DFT results

Y4InS2 (Cmcm); r²SCAN+rVV10; 400–700 nm absorption cross section per volume of a sphere in water in the small-particle limit 22 μm²/μm³; 700–1350 nm absorption cross section per volume of a sphere in water in the small-particle limit 8.4 μm²/μm³
CaLa2PtAl3Ge2 (Amm2, No. 38); r²SCAN; 400–700 nm absorption cross section per volume of a sphere in water in the small-particle limit 12 μm²/μm³; 700–1350 nm absorption cross section per volume of a sphere in water in the small-particle limit 3.2 μm²/μm³
YCu2AlGe (I4mm, No. 107); r²SCAN; 400–700 nm absorption cross section per volume of a sphere in water in the small-particle limit 18 μm²/μm³; 700–1350 nm absorption cross section per volume of a sphere in water in the small-particle limit 7.4 μm²/μm³
NiSi4P4 (P1, No. 1); r²SCAN; 400–700 nm absorption cross section per volume of a sphere in water in the small-particle limit 6.4 μm²/μm³; 700–1350 nm absorption cross section per volume of a sphere in water in the small-particle limit 2.3 μm²/μm³
TiCr3Ge2C2 (P3m1, No. 156); r²SCAN; 400–700 nm absorption cross section per volume of a sphere in water in the small-particle limit 12 μm²/μm³; 700–1350 nm absorption cross section per volume of a sphere in water in the small-particle limit 4.7 μm²/μm³
Co2RhIr (I-4m2, No. 119); r²SCAN; 400–700 nm absorption cross section per volume of a sphere in water in the small-particle limit 7.9 μm²/μm³; 700–1350 nm absorption cross section per volume of a sphere in water in the small-particle limit 2.9 μm²/μm³
Sc12Ni5In (Immm, No. 71); r²SCAN; 400–700 nm absorption cross section per volume of a sphere in water in the small-particle limit 18 μm²/μm³; 700–1350 nm absorption cross section per volume of a sphere in water in the small-particle limit 5.1 μm²/μm³
Y2PCl2 (P-3m1); r²SCAN+rVV10; 400–700 nm absorption cross section per volume of a sphere in water in the small-particle limit 12 μm²/μm³; 700–1350 nm absorption cross section per volume of a sphere in water in the small-particle limit 26 μm²/μm³
HfFePt2 (I4/mmm, No. 139); r²SCAN; 400–700 nm absorption cross section per volume of a sphere in water in the small-particle limit 11 μm²/μm³; 700–1350 nm absorption cross section per volume of a sphere in water in the small-particle limit 4.8 μm²/μm³
LaNi2Ga2 (Fddd, No. 70); r²SCAN; 400–700 nm absorption cross section per volume of a sphere in water in the small-particle limit 20 μm²/μm³; 700–1350 nm absorption cross section per volume of a sphere in water in the small-particle limit 6.8 μm²/μm³
SrLaY2Se4 (P2/m, No. 10); r²SCAN+rVV10; 400–700 nm absorption cross section per volume of a sphere in water in the small-particle limit 30 μm²/μm³; 700–1350 nm absorption cross section per volume of a sphere in water in the small-particle limit 22 μm²/μm³
CaRh4Sb2 (P42/mnm, No. 136); r²SCAN; 400–700 nm absorption cross section per volume of a sphere in water in the small-particle limit 18 μm²/μm³; 700–1350 nm absorption cross section per volume of a sphere in water in the small-particle limit 4.2 μm²/μm³